NiInO<sub>3</sub> (100) surface (Pnma), 10.6 Å film; r2SCAN+rVV10; magnetic moment 0.20 μB/atom
AlCu<sub>4</sub>PtCo (Pm); DFT (LDA); magnetic moment 0.20 μB/atom
FeCaO<sub>2</sub>Cl (100) surface (C2/m), 18.7 Å film; DFT (r2SCAN) (remark: not the ground state); magnetic moment 0.90 μB/atom
CeCsS<sub>2</sub> (11-20) surface (R-3m), 4.2 Å film; DFT (r2SCAN); magnetic moment 0.25 μB/atom
In<sub>5</sub>MnLa (P4/mmm); DFT-PBEsol; magnetic moment 0.40 μB/atom
Co<sub>2</sub>Mo (10-10) surface (P6<sub>3</sub>/mmc), 12.0 Å film; DFT-PBEsol; magnetic moment 0.20 μB/atom
NiBa<sub>2</sub>F<sub>6</sub> (P-3m1); hybrid DFT (HSE06); magnetic moment 0.22 μB/atom
PuOI (P4/nmm); OFR2; magnetic moment 1.67 μB/atom
InZnFe<sub>12</sub>Ge<sub>2</sub> (I4/mmm); BEEF-vdW; magnetic moment 1.73 μB/atom
NiPdFeMn (11-20) surface (P3m1), 5.1 Å film; DFT-PBEsol; magnetic moment 1.26 μB/atom
PdCo (P-6m2); HSE12s; magnetic moment 1.26 μB/atom; vs experimental value: PdCo (Fm-3m): saturation moment per atom 1.16 μB (extrapolated to 0 K and infinite field, magnetic induction)
PtNi2 (Cmcm), (010) surface, 11.0 Å film; hybrid DFT (HSE06) (remark: doubtful: the cells may be in different spin or electronic states, so their differences needn't come from the stated change); magnetic moment 0.78 μB/atom
NiPdCo<sub>4</sub> (110) surface (Amm2), 6.4 Å film; hybrid DFT (HSE06) (remark: doubtful: the cells may be in different spin or electronic states, so their differences needn't come from the stated change); magnetic moment 1.55 μB/atom
Co<sub>3</sub>B (I-42m); HISS; magnetic moment 1.26 μB/atom; vs experimental value: Co3B (Fe3C type, Pnma): saturation moment per atom 0.833 μB
MnFe<sub>2</sub>GeN (I4/mcm); DFT (r2SCAN) (remark: not the ground state); magnetic moment 1.66 μB/atom
GaMn<sub>4</sub>Hf<sub>5</sub> (110) surface (P4/mmm), 6.7 Å film; HISS; magnetic moment 1.11 μB/atom
Cu<sub>2</sub>Ag<sub>3</sub>Co (100) surface (C2/m), 16.4 Å film; HSE12; magnetic moment 0.33 μB/atom
FeAlCu<sub>2</sub>S<sub>4</sub> (I-4); DFT-PBEsol; magnetic moment 0.55 μB/atom
NiPtF<sub>2</sub> (11-20) surface (R-3m), 7.0 Å film; PBEsol+SOC (remark: doubtful: a missing or small moment may come from starting with too little spin, or none); magnetic moment 0.49 μB/atom
Co<sub>4</sub>MoNb (10-10) surface (P-3m1), 12.1 Å film; DFT (r2SCAN) (remark: doubtful); magnetic moment 1.01 μB/atom
Al<sub>3</sub>CrLa<sub>2</sub> (10-10) surface (P6<sub>3</sub>/mmc), 4.9 Å film; hybrid DFT (HSE06); magnetic moment 0.50 μB/atom
Co8Fe4SiGe3 (Pm-3m); MS-PBEl; magnetic moment 1.45 μB/atom
VHfS<sub>2</sub>Se<sub>2</sub> (C2/m); HSE06+D3(BJ) (remark: doubtful: the cells may be in different spin or electronic states, so their differences needn't come from the stated change); magnetic moment 0.18 μB/atom
Zn<sub>2</sub>MnN<sub>3</sub> (100) surface (Cmc2<sub>1</sub>), 4.7 Å film; WC (remark: not the ground state); magnetic moment 0.30 μB/atom